{"formula": "AgMo2(PO4)3", "sg": "C2", "xc": "r²SCAN+U", "total magnetic moment per atom [μB per atom]": 0.00}
{"formula": "BiTe2", "sg": "C2/m", "xc": "r²SCAN+D4", "ρ_calc [g/cm³]": 7.22, "energy relative to competing phases [meV/atom]": 62, "total DOS at the Fermi energy [per eV per atom]": 0.05}
{"formula": "Ca3Ga3Ge2SbO14", "sg": "P321, no. 150", "case": "(21-31) facet", "xc": "DFT-PBEsol", "surface energy per unit area [J/m^2]": 1.10}
{"formula": "CaBiN", "sg": "Cmcm, no. 63", "xc": "r²SCAN+rVV10", "ρ_calc [g/cm³]": 6.59, "energy relative to competing phases [meV/atom]": 227, "cohesive energy Ec [eV/atom]": 3.67, "total DOS at the Fermi energy [per eV per atom]": 0.31}
{"formula": "PdBi2", "sg": "Pnnm", "xc": "DFT (r2SCAN)", "B0 [GPa]": 77}
{"formula": "Hf2FeIr5B2", "sg": "P4/mbm, no. 127", "xc": "DFT (r2SCAN)", "ρ_calc [g/cm³]": 17.13, "energy relative to competing phases [meV/atom]": 70, "cohesive energy Ec [eV/atom]": 7.30, "total DOS at the Fermi energy [per eV per atom]": 0.30}
{"formula": "TiAg2Al5", "sg": "Pmma, no. 51", "xc": "DFT (r2SCAN)", "shear modulus G [GPa]": 51, "Young's modulus [GPa]": 132}
{"formula": "CuGa4As3Te2", "sg": "I-4m2, no. 119", "xc": "r²SCAN+rVV10", "calculated minimum direct band gap [eV]": 0.40}